amorphous Ge35As26S39 | r2SCAN+rVV10 (remark: a learned potential made the glass) | material density: 3.868 g/cm^3 | elastic modulus (E): 35.5 GPa | average CN: 2.94 | mean bond length: 2.365 Å | formation energy: -0.110 eV/atom
Al7.3Te27.3O65.5 glass | r2SCAN+rVV10 (remark: a learned potential made the glass) | material density: 5.124 g/cm^3 | elastic modulus (E): 49.3 GPa | average cation coordination: 4.06 | mean bond length: 1.912 Å | formation energy: -1.48 eV/atom
Ge27Si42Te5Se26 glass | r2SCAN with HSE06's shift (remark: a learned potential made the glass) | refractive index at a wavelength of 1550 nm: 3.549
As15Te19Se66 glass | r2SCAN with HSE06's shift (remark: a learned potential made the glass) | refractive index at a wavelength of 1550 nm: 3.168